Calculated properties

Ag3Sn (Pmmn, No. 59), D0ₐ-type (b < c < a), uniaxial tensile stress along [100] by r2SCAN => distance between the Ag-Ag neighbours that the load stretches most (at 9.3% tensile strain) 3.298 Å, distance between the Ag-Ag neighbours that the load stretches most (at 10% tensile strain) 3.323 Å, distance between the Ag-Ag neighbours that the load stretches most (at 12.5% tensile strain) 3.399 Å